- ThCd2 (P6/mmm, No. 191): r²SCAN+SOC (remark: doubtful) density of states within about 0.2 eV of the Fermi energy 0.854 states/eV per atom, Fermi-surface average of vF 4.009 10⁵ m/s
- Sc3Pt2Ag3 (P-62m), (10-10) surface, 12.5 Å film: DFT-r2SCAN density of states within about 0.2 eV of the Fermi energy 0.619 states/eV per atom
- (001)-oriented NpS2 surface (P4/nmm, No. 129), 14.9 Å thick film: DFT-HSE06 density of states within about 0.2 eV of the Fermi energy 0.283 states/eV per atom, spin polarization near the Fermi level 50.10 %, largest atomic spin magnetic moment 3.523 Bohr magnetons
- (110)-oriented IrCoAl2 surface (P4/mmm, No. 123), 6.2 Å thick film: DFT-r2SCAN density of states within about 0.2 eV of the Fermi energy 0.482 states/eV per atom, spin polarization near the Fermi level -15.71 %, largest atomic spin magnetic moment 1.183 Bohr magnetons
- (100)-oriented Ba2Sr3Ca4 surface (C2/m, No. 12), 8.3 Å thick film: DFT-PBEsol density of states within about 0.2 eV of the Fermi energy 1.449 states/eV per atom
- (110)-oriented RhPt2Pd8 surface (C2/m, No. 12), 11.2 Å thick film: BEEF-vdW density of states within about 0.2 eV of the Fermi energy 2.072 states/eV per atom
- (100)-oriented YMnSiN surface (P4/nmm, No. 129), 3.6 Å thick film: DFT-r2SCAN density of states within about 0.2 eV of the Fermi energy 0.680 states/eV per atom, spin polarization near the Fermi level -33.79 %, largest atomic spin magnetic moment 2.153 Bohr magnetons
- CuNb2Se6 (C2/m, No. 12), ultrathin sheet, 2L: r²SCAN+D3(BJ)-ATM density of states within about 0.2 eV of the Fermi energy 0.384 states/eV per atom
- Ta3Ag2, (110)-oriented slab, ~7 Å thick, outermost Ag replaced by Au: DFT-HSE06 (remark: doubtful) density of states within about 0.2 eV of the Fermi energy 0.513 states/eV per atom
- CaCuBi (P4/nmm), (100) surface, 11.3 Å film: TM density of states within about 0.2 eV of the Fermi energy 0.198 states/eV per atom
- (10-10)-oriented NiCu surface (P63/mmc, No. 194), 6.4 Å thick film: DFT (LDA) density of states within about 0.2 eV of the Fermi energy 1.073 states/eV per atom, spin polarization near the Fermi level -51.58 %, largest atomic spin magnetic moment 0.469 Bohr magnetons
- (101)-oriented MnFe2Co3 surface (P4/mmm, No. 123), 10.7 Å thick film: DFT-r2SCAN density of states within about 0.2 eV of the Fermi energy 0.271 states/eV per atom, largest atomic spin magnetic moment 3.916 Bohr magnetons